Computed values

Compound, Symmetry, System, Method, Remark, Result
c-Si, -, "substitutional O dopant, charge 0, C2v symmetry, local vibrational mode: the highest of 2, an asymmetric Si-O-Si stretch", RPBE at r2SCAN's lattice, -, "harmonic vibrational frequency (64-site supercell, single k-point) 773 cm^-1"
Ti(CH3)I3* on Al-terminated Al3Ti(110), -, -, r2SCAN+rVV10//rev-vdW-DF2, the same calculation in rev-vdW-DF2 missed its lab check; may include the slab's own magnetism, "ΔEf [Ti(s), CH4(g), HI(g), H2(g) reference] -5.42 eV"
extra K atom in amorphous SiO2 with one OH group per six Si, -, EF = E_CBM − Eg/2, r2SCAN, not checked against measurements; the glass is a bond-switching model, energetically favored charge state 1 e
amorphous InGaZnO4 generated with a cooling rate of 270 K/ps, -, "Zn atom (bonded to 5 O at 2.02 to 2.21 Å), quenched structure 3, no defects", r2SCAN, such values missed their lab check; a learned potential made the glass, ⁶⁷Zn quadrupole coupling constant (C_Q) 18.3 MHz; electric field gradient asymmetry parameter 0.27
SiO2-on-silicon system with (110) substrate orientation, -, Si atom (bonded to 3 O at 1.61 to 1.64 Å and 1 Si at 2.43 Å; 1.3 Å from the defect's centre; 0.6 Å into the amorphous SiO2 from the interface) at an O vacancy (charge 0; 0.2 Å into the amorphous SiO2 from the interface) in a stack, r2SCAN ΔSCF on HSE06 geometries, atoms' shifts narrowly missed their lab check; one small model of the interface; the frozen core made Si's shifts 12% too large in test molecules; includes this model's interface dipole, Si 2p CLS vs. the average BE inside defect-free Si 2.53 eV
Mo on S's site in free-standing monolayer MoS2 (2H) under 4% biaxial tension, -, -, HSE06, "such sites, shapes and spins missed their lab check", "M_tot (spin only, q = +1) 1 μB; M_tot (spin only, q = 0) 0.0 μB"
HfZrO4, "Pc, no. 7", "Al substituting for Hf adjacent to an O monovacancy, polar orthorhombic phase, Hf and Zr in alternate (001) planes, charge +2, spin 1/2, on the O site with 2 Hf and 2 Zr at a mean 2.19 Å, about C1 symmetry, nucleus: Hf with 7 O at 2.04 to 2.50 Å, 2.5 Å from the atom with the most spin", r2SCAN on HSE06 geometries, the isotropic part lacks core polarization, isotropic hyperfine coupling constant of ¹⁷⁷Hf -8.82 MHz; ¹⁷⁷Hf anisotropic hyperfine parameter b (A∥ = a + 2b) 0.29 MHz
"aqueous conversion of [Ni(NH3)2(OH)(H2O)3]⁺ (octahedral, triplet) to [Ni(NH3)2(OH)(H2O)]⁺ (square planar, singlet)", -, mass-balanced with liquid-phase water, ωB97M-V/SMD//B3LYP-D4 with no outer waters, not checked against measurements, standard Gibbs energy difference (products − reactants) at 25 °C 48.2 kJ/mol
a shorted capacitor of tetragonal (P4mm) BaTiO3 (001) between SrO-ended SrRuO3(001) electrodes, -, "17 cation planes thick, ending in TiO2, cubic perovskite SrRuO3 strained to fit the film, abrupt single-domain model, with Hf in place of all the outermost cations at its top interface, polarized toward the top interface", PBEsol with a finer k-mesh on r2SCAN+rVV10 geometries, the same calculation in HSE06 missed its lab check; a band edge may be pinned at the Fermi level, electron injection barrier at the electrode from which the polarization points away 0.87 eV; EC − EF at the interface that the polarisation points towards 0.15 eV; φBp at the interface where P points from the electrode into the film 0.94 eV; hole Schottky barrier height with polarization pointing toward the interface 1.65 eV
amorphous oxide with a metal composition of In:Ga:Zn = 3:1:1, -, "In atom (neighbours O at 2.04, 2.12, 2.23, 2.25 and 2.46 Å; H at 1.96 Å; nearest metal Ga at 3.00 Å; 1.96 Å from the defect) at interstitial H (charge -1; as H on metal; nearest metals In at 2.0 Å, In at 2.0 Å, In at 2.8 Å, In at 2.9 Å and In at 3.0 Å)", LAK ΔSCF on r2SCAN geometries, "not checked against measurements; a learned potential made the glass; usually not the lowest form at this charge; includes a lasting rearrangement of the glass; without the cell's charged background, about 0.2 eV higher per unit of positive charge", In 3d binding energy relative to the average for indium in the defect-free film -0.25 eV
RP-phase Sr2TiO4 with 2 Hf_Ti per 4 f.u., -, "lowest arrangement found, stress-free, space group P21/c, the ideal Ruddlesden-Popper cell's axes a ≤ b", r2SCAN+rVV10, not checked against measurements, "cell parameter a 3.979 Å; b lattice parameter 3.979 Å; c-axis lattice constant 12.614 Å; V/Z 99.85 Å3; ⟨B–X–B⟩ angle (B = octahedral cation, X = bridging anion) 176.1 degrees"
α-cristobalite SiO2(101) surface with 4.9 single silanol groups per nm², -, "C atom (in C9H23HfN2O; bonded to 2 H, N and C; one of 2 alike) of the adsorbed product of the step O-Hf(NEtMe)3* + iPrOH → O-Hf(NEtMe)2(OiPr)* + HNEtMe (earlier: Hf(NEtMe)4 binds at O-H and loses NEtMe as HNEtMe), areal coverage of 0.61 per square nanometer", r2SCAN ΔSCF on r2SCAN+rVV10 geometries, "its lab check passed, but had no case like this; the product may have lower forms", "EB(C 1s) (adsorbate-free surface E_vac = 0, calibrated to one experimental line) 290.57 eV"
W, "Im-3m, no. 229", "(3 2 -1)-oriented surface, unreconstructed (110) vicinal", LDA on rescaled PBEsol geometries, not checked against measurements, E_surf 3.92 J/m^2
"Sc,Nb co-doped antipolar orthorhombic Pbca ZrO2 with 12.5% Sc and 12.5% Nb on the cation sites", -, "fully relaxed Zr24Sc4Nb4O64 supercell, one special quasi-random structure", LDA, not checked against measurements, "pseudocubic lattice parameter, shortest axis 4.951 Å; intermediate-length cell edge in the pseudocubic setting 5.005 Å; largest of the three pseudocubic cell lengths 5.180 Å"
OH-terminated amorphous Al2O3 (7.2 OH nm⁻²), -, "reaction O-H* + Mo(PhEt)2 → O-Mo(PhEt)(PhEt·H)* (Mo(PhEt)2 = bis(ethylbenzene)molybdenum) at a full inhibitor layer of butylphosphonic acid (bound by BuPO3H2 + OH* → PC4H10O3* + H2O; 5.4 per nm²), less one molecule per cell,, supercell area of 1.11 nm²", HSE06-D3(BJ)//r2SCAN+rVV10, "not checked against measurements; from a constrained structure, not a true saddle; one patch of a glass that a learned potential made; the reference layer relaxed to a lower form; the slab has a lower form", "ETS relative to the separated reactants 8.03 eV; ΔETS = ETS(with inhibitor) − ETS(without inhibitor), best site on each surface 7.67 eV"
reaction CH2CCH* + O* → CHCCH* + OH* on the Mo(321) surface, -, -, RPBE//rev-vdW-DF2, -, Ea relative to separately adsorbed reactants 1.57 eV
tetragonal (P42/nmc) ZrO2 with Nb on 6.25% of the cation sites and N on 3.12% of the anion sites, -, "stress-free, one quasi-random Zr30Nb2O62N2 cell", r2SCAN+rVV10, -, "Z*(Nb), mean 5.90 e; Z*(Zr), mean 5.48 e; Z*(O), mean -2.74 e; Z*(N), mean -3.17 e"
Ni2Si thermal ALD (Ni(CO)4 → Si3H8) on Ni-terminated delta-Ni2Si(100) (b < a < c), -, "doses: 10 Pa for 2 s then 100 Pa for 10 s, with 5 s purges", a mean-field microkinetic model on optB88-vdW//rev-vdW-DF2 (worse than guessing on published processes), "this model missed its lab check; growth from the precursor alone may be false; the model has no sink for the precursor's carbon, so any that stays limits growth; saturation is unsure, as dense layers rebuild the surface; unlimited, CVD-like growth from an endless supply of gas, off the film's composition, with solid C favoured", net Ni deposition per ALD cycle at 100 °C 6400 atoms/nm²; net Si deposition per ALD cycle at 100 °C 13000 atoms/nm²; net Ni deposition per ALD cycle at 200 °C 150000 atoms/nm²; net Si deposition per ALD cycle at 200 °C 300000 atoms/nm²; net Ni deposition per ALD cycle at 300 °C 170000 atoms/nm²; net Si deposition per ALD cycle at 300 °C 340000 atoms/nm²
gas-phase reaction Hf(CH3O)(MeCp)2(CH3) + cyclo[CH2SiH2CH2SiH2] → Hf(CH2SiH2CH2SiH2CH3)(CH3O)(MeCp)2, -, second reactant: a molecular model of a carbosilane ring of two Si; surface modeled: a low-k organosilicate, ωB97X-D3(BJ), -, "reaction entropy ΔSr (298 K, 1 bar) -186.0 J/(mol K); ZPE correction to ΔH_rxn 9.6 kJ/mol"
amorphous ZrO2 with one added Na atom, -, "charge q = +1, EF − E_VBM = Eg/2, mean of the per-cell minimum-energy sites", DD-PBE0 on r2SCAN geometries, not checked against measurements; a learned potential made the glass, E_sol vs. isolated Na atom -3.32 eV
[Ce(NO3)(H2O)8]2+ in water, -, "capped square antiprismatic, doublet, ligand bound by 1 O; ligand, in any protonation state: nitrate", B3LYP-D4/C-PCM with no outer waters, -, d(Ce–O_ligand) 2.666 Å; shortest Ce–OH2 bond length 2.578 Å; longest Ce–water bond distance 2.616 Å
Co(CH2CHCH2)(CO)2 adsorbed on Si-terminated CoSi2(111), -, -, rev-vdW-DF2, "some starts fell apart, so it may be short-lived", shortest adsorbate-to-substrate Co–Si bond distance 2.21 Å; nearest-neighbour distance from adsorbate Co to surface Co 2.61 Å; shortest adsorbate-to-substrate C–Si bond distance 1.93 Å; shortest adsorbate-to-substrate C–Co bond distance 1.86 Å; shortest adsorbate-to-substrate O–Si bond distance 1.88 Å; length of the longest Co-C bond within the adsorbed species 2.19 Å
C2H6* -> 2 CH3* on Si-terminated tetragonal MoSi2(112), -, -, optB88-vdW//rev-vdW-DF2, the same calculation in rev-vdW-DF2 missed its lab check, "intrinsic activation energy of the surface step, from the adsorbed reactant 2.15 eV; apparent activation barrier, referenced to the gas-phase reactant 1.86 eV"
interstitial H at the coincidence interface of tetragonal MoSi2(110) with bcc Ta(110), -, "one solute atom per 1.06 nm², matched at 3:7 surface cells, rotated by 24.7°, Ta strained by 1.4% and -3.1%", RPBE, "not checked against measurements; an idealized interface, with no sites tried inside the Ta", ground-state-site segregation energy from an interstitial site in bulk MoSi2 (negative if energetically favourable) -1.51 eV
bare (0001) face of ruthenium, -, "bis(cyclopentadienyl)ruthenium adsorbed on a full inhibitor layer of ethanol (bound by EtOH → C2H5O* + ½ H2; 5.7 per nm²), less one molecule per cell,, supercell area of 1.57 nm²", optB88-vdW//r2SCAN+rVV10, not checked against measurements, molecular adsorption energy (negative if bound) -0.76 eV
Os, "P6_3/mmc, no. 194", "suspended (11-20)-oriented film, 1.78 nm in thickness,, 13 atomic layers thick, [0001] transport at 300 K, states projected onto atom-centered spheres", r2SCAN, "the relaxation wasn't fully converged; magnetic here, unlike the bulk, perhaps spuriously; functionals differ widely on its moments", layer-resolved ballistic conductance fraction (layer 7 from the top) 6.7 %
clean Si(001)-2x1, -, "reaction SiH4(g) → SiH3* + H* (dissociative adsorption) at neighbouring atoms of two dimers in one row (bare Ge and bare Ge), surface supercell of 2.36 nm²", transition-state theory on HSE06-D3(BJ)//r2SCAN+rVV10, "r2SCAN+rVV10 missed its lab check on barriers; a state with two lone dangling bonds may have a lower, spin-polarized form", "log10 of the reaction rate per free site in s⁻¹ from the gas at 1 Torr and 400 °C 1.4; log10 of the reaction rate per free site in s⁻¹ from the gas at 1 Torr and 600 °C 1.8; log10 of the reaction rate per free site in s⁻¹ from the gas at 1 Torr and 800 °C 2.1; log10 of the reaction rate per free site in s⁻¹ from the gas at 1 Torr and 1000 °C 2.4; log10[k(400 °C)/s⁻¹], starting from the adsorbed state 7.3; log10[k(600 °C)/s⁻¹], starting from the adsorbed state 8.4"
"Al,Ta:HfO2, orthorhombic Pbcn, 12.5% Al + 12.5% Ta on cation sites", -, "fully relaxed Hf24Al4Ta4O64 supercell, one special quasi-random structure", r2SCAN+rVV10, -, effective number of nearest neighbors of O 2.8; mean bond length of oxygen atoms 2.042 Å
transfer of the acetylacetonate ligand from adsorbed Al(CH3CH(CH2)CH3)2(acac) to the Al/Rh-terminated RhAl(110) surface to leave adsorbed Al(CH3CH(CH2)CH3)2, -, acac: acetylacetonate, harmonic transition-state theory on RPBE//rev-vdW-DF2, "the barrier may be too low, as DFT didn't follow the whole path; DFT didn't follow the whole path; the reactant is unbound in this method, so this means little", log10 of the rate constant of the forward reaction in s⁻¹ at 200 °C 10.9; log10 of the rate constant of the forward reaction in s⁻¹ at 300 °C 11.9; log10 of the rate constant of the forward reaction in s⁻¹ at 400 °C 12.5
interstitial O near the a-HfO2/a-In3GaZn2O8 interface, -, "1.8 Å into the amorphous In3GaZn2O8 from interface 1, bonded to 1 Hf + 1 O at charge +2, bonded to 1 Hf + 2 Zn at charge -2", HSE06, one site in one model; its depth differs with its charge; this method missed its lab check, "A_iso(17O) of the atom with the highest spin population, q = -1 -48.8 MHz"
β-Si3N4(0001) with 6.0 OH/nm² and 6.0 NH/nm², -, "reaction aniline → NHPh* + H* (by N-H scission, opening one of the surface's Si-N bonds), supercell area of 1.50 nm²", r2SCAN+rVV10, the slab has a lower form, bond distance of the new H-N bond in the final state 1.02 Å; bond distance of the new N-Si bond in the final state 1.73 Å
otherwise H-covered 4H-SiC(000-1), -, "reaction SiH2Cl* + H* → SiH2* + HCl(g) (elimination from an adsorbed fragment; the group's Cl leaves with the other site's H, and its Si atom bonds to that site) at two neighbouring top atoms (C-SiH2Cl and C-H), 0.98 nm² cell", HSE06-D3(BJ)//r2SCAN+rVV10 with a CCSD(T) cluster correction, not checked against measurements, reaction barrier 3.11 eV; reverse activation energy relative to the adsorbed products 0.45 eV